{"formula": "titanium-doped o-Hf0.5Zr0.5O2 (Pbcn), dopant content 6.25% of cation sites", "case": "coherent with the (001) plane of the polar phase at -2% biaxial strain, in its own most stable orientation, one SQS supercell (Hf15Zr15Ti2O64)", "xc": "r2SCAN+rVV10", "mean Bader charge of Ti [e]": 2.38, "mean Bader charge of Hf [e]": 2.73, "mean Bader charge of Zr [e]": 2.70, "mean Bader charge of O [e]": -1.35}